First-principles data

Ga₂Au₂YBa₇ in Cm, no. 8, dopant pair: middle by HSE -> density of states within about 0.4 eV of the Fermi level 0.758 states/eV per atom
CuPt₃Co₃ in R3m, no. 160 by GGA-PBEsol -> density of states within about 0.4 eV of the Fermi level 1.095 states/eV per atom, spin polarisation near the Fermi level -58.06 %, largest spin moment on one atom 1.927 μB